rev-vdW-DF2 run on SiF₂I₂ on Ru/Si-terminated RuSi(110) (CsCl prototype) (remark: an adsorbed state has a lower form, perhaps behind a barrier) finished: nearest-neighbour I_ads–Ru_surf distance = 2.83 Å, intramolecular F–Si bond length of the adsorbed species = 1.59 Å, intramolecular Si–I bond length of the adsorbed species = 2.48 Å
r2SCAN-D4//ωB97X-D3(BJ) run on gas-phase DEA reaction NOI + e⁻ → NI + O⁻ (remark: not checked against measurements) finished: thermochemical threshold Eth(0 K) = 4.09 eV
DLPNO-CCSD(T)/CBS//B3LYP-D4 plus ωB97M-V/SMD solvation run on aq. reaction producing SiH₂F(OH) + PH₃ from HF + SiH₂(OH)(PH₂), pure water as a continuum only, non-dissociated solutes at 1 mol/L (remark: checked against only a few measurements; the continuum hydrates HF too weakly) finished: Gibbs free energy of reaction at 25 °C = -119.6 kJ mol⁻¹
r2SCAN-D4//ωB97X-D3(BJ) run on gaseous WH2F⁺, triplet, cation of: fluorodihydridotungsten (remark: the singlet is spin-contaminated, so the true gap is probably about twice this) finished: electronic energy difference (singlet minus triplet) = 0.31 eV
r2SCAN+rVV10 run on w-GaN:B with B at 16.7% of cation sites, unstressed, disorder represented by a single Ga₄₀B₈N₄₈ quasirandom cell finished: average QTAIM atomic charge of Ga = 1.66 e, average QTAIM atomic charge of B = 2.21 e, average QTAIM atomic charge of N = -1.75 e
DFT-r2SCAN run on α-quartz SiO2 in P3221, vacancy of O next to interstitial H, charge +1, atom: Si with 4 O at 1.58 to 1.82 Å, part of the defect finished: QTAIM atomic charge of Si in the ground state = 3.21 e, change in Si Bader charge relative to the perfect crystal = -0.02 e
RPBE on rescaled r2SCAN geometries run on Ru in P6₃/mmc, one carbon atom captured by a single vacancy, nearest neighbors of C: 5 Ru (remark: not checked against measurements) finished: interstitial C–vacancy binding energy without zero-point correction (positive = attractive) = 0.83 eV, trapping energy of interstitial carbon at the vacancy (positive if trapping is favourable, including r2SCAN zero-point energy) = 0.85 eV
HSE06 on r2SCAN geometries run on amorphous In-Zn-O with In:Zn = 1:5, Zn atom (bonded to 5 O; 2.51 Å from the defect) at interstitial H (charge +1; as a hydroxyl; nearest metals Zn at 2.4 Å, Zn at 2.5 Å, Zn at 2.6 Å, Zn at 2.6 Å and Zn at 2.7 Å) (remark: such values missed their lab check; a learned potential made the glass; includes a lasting rearrangement of the glass) finished: nuclear quadrupole coupling constant C_Q of ⁶⁷Zn = 18.2 MHz
r2SCAN + SOC + Boltzmann transport with a constant mean free path run on MgRh₆P₄ in P6̄m2, r2SCAN-optimized geometry (remark: not checked against measurements) finished: transverse Lorentz-force magnetoresistance Δρ/ρ (mean over three axes, B × MFP = 100 T nm) = 3.0 %, transverse Lorentz-force magnetoresistance Δρ/ρ (mean over three axes, B × MFP = 1000 T nm) = 78 %, orbital LMR at B × MFP = 100 T nm (mean of three axes) = 1.8 %, orbital LMR at B × MFP = 1000 T nm (mean of three axes) = 25 %
r2SCAN+rVV10 run on a-Al₂SiO₅, reaction Al-O + HF → Al-F + H-O of one molecule with one Al-O bond, r(Al–O) = 1.72 Å, θ(Al–O–Si) = 121°, one bond selected for low ETS, attacked Al CN = 4 (O), leaving O CN = 1 (Si) + 1 (Al) (remark: not checked against measurements; a learned potential made the glass; the search is unsure in glasses with a metal) finished: reactant complex energy with respect to the isolated molecule and the empty glass = -0.62 eV
transition-state theory on r2SCAN+rVV10 run on bare W(110) surface, reaction [C2H3O2]* + Hf(NEtMe)4 → NEtMe* + [C2H3O2]Hf(NEtMe)3* (Hf(NEtMe)4 = tetrakis(ethylmethylamido)hafnium) at a full inhibitor layer of acetic acid (bound by AcOH → C2H3O2* + ½ H2; 7.4 per nm²), less one molecule per cell,, at a gas pressure of 10 Pa, in a 1.48 nm² simulation cell (remark: not checked against measurements; from a constrained structure, not a true saddle; the final products' energy is unknown; with estimated vibrations) finished: log10(r_net / s⁻¹) per site at 150 °C, competing reactions neglected = -48.6, log10(r_net / s⁻¹) per site at 250 °C, competing reactions neglected = -40.7, log10(r_net / s⁻¹) per site at 350 °C, competing reactions neglected = -35.3
optB88-vdW//r2SCAN+rVV10 run on bare Mo(110) surface, MoCl5 adsorbed on a full inhibitor layer of 1-octanethiol (bound by OctSH → C8H17S* + ½ H2; 5.9 per nm²), 1.54 nm² surface unit cell (remark: not checked against measurements; the adsorbed precursor is ionized, so this holds only at about one per cell) finished: adsorption energy for molecular (undissociated) adsorption, negative if favourable = -1.20 eV